DFT results

compound	space group	case	experiment	theory	remark	result
TlNbO3	R3m	-	-	PBEsol	-	mean high-frequency relative permittivity 6.987; mean long-wavelength refractive index 2.643
Na2Ag2Br3I	P4/mmm	-	-	SG4	-	mean high-frequency relative permittivity 4.830; mean long-wavelength refractive index 2.198
LuSbO4	I41/a	-	-	PBEsol	-	mean high-frequency relative permittivity 4.818; mean long-wavelength refractive index 2.195; Δn (n_e − n_o) -0.055
Na6AsPS8	Pm	-	-	PBEsol	-	mean high-frequency relative permittivity 3.473; mean long-wavelength refractive index 1.864
Ti2Ge5C7	R3m	(0001) in-plane biaxial strain of -2.4%	-	PBEsol	doubtful	mean high-frequency relative permittivity 11.16; mean long-wavelength refractive index 3.341
MgBe3Te4	P-43m	-	-	PBEsol	-	mean high-frequency relative permittivity 7.080; mean long-wavelength refractive index 2.661; Δn (n_e − n_o) 0.000
Sr6Sb2AsBr3	C2/m	-	-	r2SCAN	-	mean high-frequency relative permittivity 5.388; mean long-wavelength refractive index 2.321
SrCa3O4	Pm-3m	+2% biaxial strain in the (001) plane	-	EV93	-	mean high-frequency relative permittivity 3.651; mean long-wavelength refractive index 1.911; Δn (n_e − n_o) 0.010
CoPS	P213	-	-	r2SCAN	-	mean high-frequency relative permittivity 17.05; mean long-wavelength refractive index 4.129; Δn (n_e − n_o) 0.000
InAl4As4Sb	I-4m2	on the lattice of GaAl4As4Sb	-	PBEsol	doubtful	mean high-frequency relative permittivity 10.65; mean long-wavelength refractive index 3.264
Zn3AsCl2I	Pm	on the lattice of Zn3PCl2I	-	PBEsol	doubtful	mean high-frequency relative permittivity 5.388; mean long-wavelength refractive index 2.321
Cs2MgICl3	Immm	-	-	PBEsol	-	mean high-frequency relative permittivity 2.925; mean long-wavelength refractive index 1.710
LuGa4AlP6	P3m1	-	-	PBEsol	-	mean high-frequency relative permittivity 10.22; mean long-wavelength refractive index 3.198
In2AlP2As	P3m1	-	-	N12	doubtful	mean high-frequency relative permittivity 9.773; mean long-wavelength refractive index 3.126
NaC2Se2	C2/m	-	-	PBEsol	doubtful	mean high-frequency relative permittivity 6.738; mean long-wavelength refractive index 2.596
BeCd3SeTe3	Pmm2	-	-	PBEsol	doubtful	mean high-frequency relative permittivity 8.488; mean long-wavelength refractive index 2.913
In2GaAlSbP3	P1	-	-	r2SCAN	doubtful	mean high-frequency relative permittivity 10.19; mean long-wavelength refractive index 3.193
BaCdTiSe4	P4/nbm	constrained to the BaZnTiSe4 lattice	-	PBEsol	-	mean high-frequency relative permittivity 6.864; mean long-wavelength refractive index 2.620; Δn (n_e − n_o) -0.070
Ca2Sn3O8	C2/m	+1% uniaxial strain parallel to [010]	-	r2SCAN+D3(BJ)	-	mean high-frequency relative permittivity 3.450; mean long-wavelength refractive index 1.857
RbCuS	I4/mmm	initial structure: I-4m2	-	r2SCAN	-	mean high-frequency relative permittivity 3.288; mean long-wavelength refractive index 1.813; Δn (n_e − n_o) -0.215
BeZnTe2	Pmc21	-	-	r2SCAN+D3(BJ)-ATM	-	mean high-frequency relative permittivity 7.273; mean long-wavelength refractive index 2.697
TiAuAl	F-43m	-	-	PBEsol	doubtful	mean high-frequency relative permittivity 25.01; isotropic average of the lattice thermal conductivity tensor at 300 K 24.85 W/m·K; orientation-averaged phonon thermal conductivity at 300 K for isotopically pure material 25.30 W/m·K; mean long-wavelength refractive index 5.001
Tl2HfBr2I4	C2/m	-	-	PBEsol	-	mean high-frequency relative permittivity 5.711; mean long-wavelength refractive index 2.390
Sr2AlNbO6	Fm-3m	+1% biaxial strain in the (110) plane	-	r2SCAN	-	mean high-frequency relative permittivity 4.237; mean long-wavelength refractive index 2.058
BaGeF6	R-3	-	-	LDA	-	mean high-frequency relative permittivity 2.143; mean long-wavelength refractive index 1.464; Δn (n_e − n_o) 0.006
Au3NbSe2Te2	Cmm2	-	-	PBEsol	doubtful	mean high-frequency relative permittivity 10.15; mean long-wavelength refractive index 3.186
In3GaAl2P2As4	P1	-	-	r2SCAN	doubtful	mean high-frequency relative permittivity 9.867; mean long-wavelength refractive index 3.141
MgHgZnS3	Imm2	-	-	PBEsol	doubtful	mean high-frequency relative permittivity 6.349; mean long-wavelength refractive index 2.520
CaInI3	Cmcm	-	-	PBEsol	-	mean high-frequency relative permittivity 5.352; mean long-wavelength refractive index 2.313
LaAlO3	Imma	constrained to the YAlO3 lattice	unstrained LaAlO3 (R-3c): refractive index = 2 (single crystal, at 611 nm); unstrained LaAlO3 (phase not stated): electronic permittivity = 4	r2SCAN+D3(BJ)-ATM	-	mean high-frequency relative permittivity 4.453; mean long-wavelength refractive index 2.110
SiS2	Pnnm	-	-	PBEsol	doubtful	mean high-frequency relative permittivity 12.20; mean long-wavelength refractive index 3.493
Zn6Ta3VO16	Cm	-	-	PBEsol	-	mean high-frequency relative permittivity 4.460; mean long-wavelength refractive index 2.112